| compound | case | method | remark | transition level above valence band of bixbyite In2O3 (+2/+1) [eV] | transition level above valence band of bixbyite In2O3 (+1/0) [eV] |
|---|---|---|---|---|---|
| vacant O site with nitrogen introduced, located close to where amorphous Al₂O₃ meets the (001) face of bixbyite In₂O₃ | 0.1 Å into the amorphous Al2O3 from interface 1 | HISS | one site in one model; a metastable level in HSE06; includes a wider rearrangement of the stack; the same calculation in HSE06 missed its lab check | 3.55 | 2.78 |